tetragonal CaCl2, calcium-site yttrium, 1/8 substitution; DFT-HSE06; substitution energy: 1.88 eV
tetragonal ZrNi4P2 in P42/mnm, zirconium-site hafnium, 1/4 substitution; MGGAC (remark: doubtful: the average over energy may be far from the value at the Fermi level itself, and can even change the other way); density of states within about 0.4 eV of the Fermi level: 0.681 states/eV per atom
tetragonal Cs8In4SeCl19 in I4/mmm; AM05; largest spin moment on one atom: 0.472 μB
SrSeO4 in I41/a, (001) surface, 9.1 Å film; GW (G0W0@r²SCAN); calculated band gap: 7.67 eV